DFT results

formula	space group	system	method	remark	result
Al2InAs3	P3m1, no. 156	Ge(As) (site 2 of 6), 1/24 substitution	LDA	doubtful	total spin moment per cell 0.315 μB; maximum site-projected spin moment 0.015 μB
Cu4AgTi3	Pmm2, no. 25	-	r²SCAN	-	lattice constant a 2.651 Å; lattice constant b 8.982 Å; lattice constant c 4.735 Å
Sn2Zn2Ca	P4/nmm, no. 129	neutral Sn(Ca), periodic cell with 30 atoms	vdW-DF2	-	mean density of states in a window of roughly ±0.4 eV centred on EF 0.296 states/eV per atom
Cs2RbCr3Se6	Cm	-	PBEsol+DMFT	-	maximum long-time d-shell magnetic moment in the paramagnetic phase 3.283 μB; maximum equal-time d-shell moment 3.473 μB